First-principles data

With SevenNet-l3i5 (machine-learned potential), we obtain for tetragonal lithium titanium oxide (LiTiO2) (I41/amd) an energy of formation of -2.6 eV per atom.
Calculations on ScGaN2 (P3m1) with r2SCAN (remark: doubtful: it includes the strain energy of another functional's geometry) yield an energy of formation of -1.2 eV per atom.
Calculations on rhombohedral Bi4Sn3GeO14 (R-3m) with SevenNet-l3i5+D3(BJ) (machine-learned potential) yield an energy of formation of -1.6 eV per atom.
With SevenNet-l3i5 (machine-learned potential), we obtain for a sheet of Ge2SSe (Pmc21) (1 layer) (remark: doubtful: it includes the strain energy of another functional's geometry) an energy of formation of -0.2 eV per atom.
With LDA, we obtain for a nanosheet of rhombohedral GeSb2SeTe3 (R3m) (1-layer slab) an energy of formation of -0.1 eV per atom.
With PBEsol, we obtain for Ga3P2N (Cmc21) an energy of formation of -0.4 eV per atom.
Calculations on hexagonal zinc tin nitride (ZnSnN2) (P-6m2) with MACE-MPA-0 (machine-learned potential) yield an energy of formation of 0.2 eV per atom.
Calculations on ZrWMo2Se2Te6 (Pm) with LDA (remark: doubtful: it includes the strain energy of another functional's geometry) yield an energy of formation of -0.4 eV per atom.
With MS2, we obtain for rhombohedral Cd3ZnTeSe3 (R3m) (remark: doubtful: it includes the strain energy of another functional's geometry) an energy of formation of -0.5 eV per atom.
With MACE-MPA-0 (machine-learned potential), we obtain for a nanosheet of monoclinic BiSb3Te6 (Cm) (1-layer slab) (remark: doubtful: it includes the strain energy of another functional's geometry) an energy of formation of -0.2 eV per atom.
Calculations on monoclinic In2Al8P5As5 (Cm) with rSCAN (remark: doubtful: it includes the strain energy of another functional's geometry) yield an energy of formation of -0.6 eV per atom.
With PBE+D3, we obtain for rhombohedral Li4Ag2PbBi intermetallic (R3m) (remark: doubtful: it includes the strain energy of another functional's geometry) an energy of formation of -0.3 eV per atom.
Calculations on a sheet of NbWTe3S with PBEsol yield an energy of formation of -0.4 eV per atom.
Calculations on A15 trichromium silicide with LDA (remark: doubtful: it includes the strain energy of another functional's geometry) yield an energy of formation of -0.4 eV per atom. In experiments on it, the formation enthalpy is -33 kcal/mol (298 K).
Calculations on orthorhombic lithium yttrium aluminum silicide (LiYAlSi2) (Imm2) with PET-OMat-S (machine-learned potential) yield an energy of formation of -0.3 eV per atom.
With PBEsol, we obtain for monoclinic Ge3Si5C4 (Pm) (remark: doubtful: it includes the strain energy of another functional's geometry) an energy of formation of 0.5 eV per atom.
Calculations on Pt2GeSi (Pmn21) with PET-OMAD-S (machine-learned potential) yield an energy of formation of -0.6 eV per atom.
Calculations on trigonal Si2CGe (P3m1) with LDA yield an energy of formation of 0.3 eV per atom.
With PBE, we obtain for beta-TaNO (P21/c) (remark: doubtful: it includes the strain energy of another functional's geometry) an energy of formation of -1.9 eV per atom.
Calculations on a nanosheet of orthorhombic niobium molybdenum sulfide (NbMoS4) (Pmma) (1-layer slab) with PBE+D3(BJ) yield an energy of formation of -1.0 eV per atom.
With PBEsol, we obtain for hexagonal K3B2Nb3O12 (P-62m) an energy of formation of -2.6 eV per atom.
With revPBE, we obtain for a nanosheet of molybdenum tungsten telluride (MoW3Te8) (remark: doubtful: it includes the strain energy of another functional's geometry) an energy of formation of -0.2 eV per atom.
With r2SCAN+rVV10, we obtain for monoclinic RuCoNi intermetallic (P21/m) (remark: doubtful: it includes the strain energy of another functional's geometry) an energy of formation of 0.2 eV per atom.
Calculations on ScIn2N3 (Cmc21) with PBE yield an energy of formation of -0.5 eV per atom.
Calculations on orthorhombic LaCu3Ni2 intermetallic (Cmmm) with LDA yield an energy of formation of -0.2 eV per atom. As measured, LaCu3Ni2 (P6/mmm) has a formation enthalpy of -107.5 kJ/mol, or -0.1857 eV/atom (298 K).
Calculations on ZnGeN2 (R3m) with LDA (remark: doubtful: it includes the strain energy of another functional's geometry) yield an energy of formation of -0.4 eV per atom.
With PBEsol, we obtain for orthorhombic SnSi2GeO8 (Pmmm) an energy of formation of -2.1 eV per atom.
With r2SCAN, we obtain for trigonal magnesium zinc oxide (MgZnO2) (P3m1) (remark: doubtful: it includes the strain energy of another functional's geometry) an energy of formation of -2.3 eV per atom.
Calculations on CuPt-ordered GaAlAs2 with r2SCAN (remark: doubtful: it includes the strain energy of another functional's geometry) yield an energy of formation of -0.5 eV per atom.
Calculations on triclinic YLaSiGeO7 (P1) with PBE (remark: doubtful: it includes the strain energy of another functional's geometry) yield an energy of formation of -2.9 eV per atom.
Calculations on monoclinic LaYTaNbO8 (C2) with PBE (remark: doubtful: it includes the strain energy of another functional's geometry) yield an energy of formation of -3.2 eV per atom.
Calculations on orthorhombic titanium tungsten germanide (Ti2WGe6) (C222) with PBEsol yield an energy of formation of -0.4 eV per atom.